formula  system  theory  remark  ΔE_ZPE at the TS (vs. free gas + empty glass) [eV]
amorphous phase of GeS2  reaction Ge-S + HCl → Ge-Cl + H-S of one molecule with one Ge-S bond, at one 2.21 Å bond picked as typical, with the attacked Ge bonded to 4 S, and the leaving S to 2 Ge at an angle of 98° to the bond  r²SCAN+rVV10  a learned potential made the glass; leaves out any barrier to the bond's final parting  0.00
organosilicate glass (SiCOH) with CH3/Si = 1/3 (Si30C10O55H30 model)  reaction Si-O + H2S → Si-SH + H-O of one molecule with one Si-O bond, at one 1.62 Å bond picked as typical, with the attacked Si bonded to 4 O, and the leaving O to 2 Si at an angle of 136° to the bond  r²SCAN+rVV10  the glass is a bond-switching model; the highest of 2 saddles; rough, as the saddle's unstable mode wasn't resolved  0.12
H-free a-SiO_xC_y with 9 at.% C (cell composition Si42C10O64)  reaction Si-C + HCl → Si-Cl + H-C of one molecule with one Si-C bond, at one 1.89 Å bond picked as typical, with the attacked Si bonded to 3 O and 1 C, and the leaving C to 4 Si at angles of 107°, 114° and 117° to the bond  r²SCAN+rVV10  the glass is a bond-switching model; rough, as the saddle's unstable mode wasn't resolved  0.05
porous organosilicate glass (SiCOH) with two methyl groups to three Si (modelled as Si27C18O45H54)  reaction Si-O + H2S → Si-SH + H-O of one molecule with one Si-O bond, at one 1.61 Å bond picked for a low transition state, with the attacked Si bonded to 4 O, and the leaving O to 2 Si at an angle of 146° to the bond  r²SCAN+rVV10  the glass is a bond-switching model; rough, as the saddle's unstable mode wasn't resolved  0.10